formula  space group  system  experiment  functional  remark  result
CsW2O6  Fd-3m  -1% biaxial strain in the (001) plane  -  DFT (PBE)  -  volume per atom 16 A^3/atom
Mg$_4$SeTe$_3$  P$\bar{4}$m2, no. 115  -  -  DFT (PBE)  -  volume per atom 33 A^3/atom
AlIn$_3$Sb$_4$  R3m, no. 160  +3% biaxial strain in the (0001) plane  -  PET-OMat-S (machine-learned potential)  -  volume per atom 36 A^3/atom
Ge$_7$Si  Cmm2, no. 35  +2% biaxial strain in the (001) plane  -  DFT (PBE)  -  volume per atom 25 A^3/atom
K2Li8TaNbO10  P1  +1.6% biaxial strain in the (010) plane  -  DFT-LDA  -  volume per atom 11 A^3/atom
Ga$_3$InTe$_2$Se$_2$  P3m1, no. 156  -1.6% biaxial strain in the (0001) plane  -  PBE+D3(BJ)  -  out-of-plane strain ε$_⊥$ for the (0001) orientation 0.883 %
Ga$_2$In$_3$P$_4$As  R3m, no. 160  at 2 GPa  -  PBE+D3  -  directional harmonic mean hole mass ⟨1/m$_h$*⟩⁻¹ 0.132 m0
Ti$_2$N (dititanium nitride)  R$\bar{3}$m, no. 166  -  -  PET-OMAD-S (machine-learned potential)  without LO-TO splitting  ω$_{max}$(Γ) 617 cm^-1
Co5Pd3  C2/m  -3% uniaxial strain along [010]  -  MEAM (force field)  -  strain-induced change in total energy 9.631 meV per atom; uniaxial tensile stress (negative in compression) -8.407 GPa
2H-SnS2  P-3m1  -  smallest direct gap 2.88 eV (CdI2 type, single crystal, forbidden direct transitions, optical absorption)  optB88-vdW  -  theoretical smallest valence-to-conduction band gap at the same k-point 1.068 eV
tetragonal PbTiO3  P4mm  +1.2% biaxial strain in the (100) plane  -  revPBE  -  theoretical smallest valence-to-conduction band gap at the same k-point 2.831 eV
TaBGe2  P3m1  -  -  DFT (PBEsol)  -  ΔE$_f$ 0.3 eV/atom
GaAlN2  P3m1  P3m1 order with 33% unlike pairs  -  DFT-LDA  doubtful: it includes the strain energy of another functional's geometry  ΔE$_f$ -1.2 eV/atom
Ge7Si3  R3m  -  -  DFT (PBE)  -  lowest optical-branch frequency at the BZ center (negative for an imaginary mode) 50.97 cm^-1
Cd2WMoO8  P2  +1.2% uniaxial strain along [001]  -  PBE+rVV10L  -  volume per atom 13 A^3/atom
WReS$_3$Se  P3m1, no. 156  -  -  LDA (VWN)  -  magnetic moment 0.1 μB per atom